formula  space group  method  remark  energy of mixing from ScAgTiS4 and ScAgTiSe4 in the Imma structure [meV/atom]
TiAgScSeS3  C2/m, #12  DFT-PBEsol  -  8.318
Ti2Ag2Sc2Se7S  Cm, #8  TM  doubtful: it includes the strain energy of another functional's geometry  2.588